DFT results

CdHgZn2Se4 (P3m1) (+6.75% shear strain between [11-20] and [1-100]) was studied in HSE06 (remark: without LO-TO splitting), where its top zone-centre optical mode equals 225 cm-1.
BaSiP₂O₈ (C2/m) (P = 1.5 GPa) was studied in r2SCAN (remark: without LO-TO splitting), where its top zone-centre optical mode equals 1220 cm-1.
Within PBEsol, KMg2Cd2As3 (R-3m) (remark: without LO-TO splitting) is found to have a top zone-centre optical mode of 331 cm-1.
Within r2SCAN, MnNi₅ intermetallic (P-6m2) (remark: without LO-TO splitting) is found to have a top zone-centre optical mode of 296 cm-1.
Within PET-OMAD-S (machine-learned potential), BaAgZnIn intermetallic (R3m) (remark: without LO-TO splitting) is found to have a top zone-centre optical mode of 164 cm-1.
B₂NP (R3m) was studied in PBEsol (remark: without LO-TO splitting), where its top zone-centre optical mode equals 1071 cm-1.
YZnGa intermetallic (P6₃mc) (P = 4 GPa) was studied in HISS (remark: without LO-TO splitting), where its top zone-centre optical mode equals 234 cm-1.
CoCu₂In₂ intermetallic (P3m1) (P = 8 GPa) was studied in r2SCAN (remark: doubtful; without LO-TO splitting), where its top zone-centre optical mode equals 239 cm-1.
Within PBEsol, HfIr₃ intermetallic (Pm-3m) ([001]–[110] shear strain: +1.5%) (remark: without LO-TO splitting) is found to have a top zone-centre optical mode of 180 cm-1.
Within r2SCAN, MgZn2In2Se6 (P1) (-1% biaxial strain in the (100) plane) (remark: without LO-TO splitting) is found to have a top zone-centre optical mode of 316 cm-1.
Within PET-OMat-S (machine-learned potential), dimanganese nitride (P6₃/mmc) (P = 6 GPa) (remark: without LO-TO splitting) is found to have a top zone-centre optical mode of 578 cm-1.
RbNa₂SbO₄ (I-42m) (+2% equibiaxial strain in (001)) was studied in r2SCAN (remark: without LO-TO splitting), where its top zone-centre optical mode equals 710 cm-1.
Within MACE-MPA-0 (machine-learned potential), potassium ozonide (P2₁) (remark: doubtful: it relaxed to a cell whose proportions differ from the given one's by over 8%; without LO-TO splitting) is found to have a top zone-centre optical mode of 977 cm-1.
Within r2SCAN, CrC (Fm-3m) (-1.6% biaxial strain in the (110) plane) (remark: without LO-TO splitting) is found to have a top zone-centre optical mode of 491 cm-1.
Within PBEsol, TiNbC2 (R3m) (remark: without LO-TO splitting) is found to have a top zone-centre optical mode of 711 cm-1.
Within HSE06, MgHfPtZn (F-43m) (-1.5% biaxial strain in the (001) plane) (remark: without LO-TO splitting) is found to have a top zone-centre optical mode of 279 cm-1.
Within MACE-MPA-0 (machine-learned potential), Au₂HgGeS₂Te₂ (C2) (remark: doubtful: it relaxed to a cell whose proportions differ from the given one's by over 8%; without LO-TO splitting) is found to have a top zone-centre optical mode of 315 cm-1.
Within PBEsol, MgYScPd₂ intermetallic (I-4m2) (remark: without LO-TO splitting) is found to have a top zone-centre optical mode of 331 cm-1.
Within HSE06, Lu₂Ru₃Pt intermetallic (R-3m) (remark: without LO-TO splitting) is found to have a top zone-centre optical mode of 264 cm-1.
Within r2SCAN, beta-tellurium trioxide (remark: without LO-TO splitting) is found to have a top zone-centre optical mode of 860 cm-1.
Within HSEsol, LaAgZnGa2 (I-4m2) (remark: without LO-TO splitting) is found to have a top zone-centre optical mode of 230 cm-1.
Sr4Ga2Al (R-3m) was studied in SevenNet-0 (machine-learned potential) (remark: without LO-TO splitting), where its top zone-centre optical mode equals 150 cm-1.
Within PBEsol, Ba₃Pd₃Zn₃GaSi₂ (Cm) (remark: without LO-TO splitting) is found to have a top zone-centre optical mode of 314 cm-1.
CaPbCl₂I₂ (P-1) was studied in rVV10 (remark: without LO-TO splitting), where its top zone-centre optical mode equals 227 cm-1.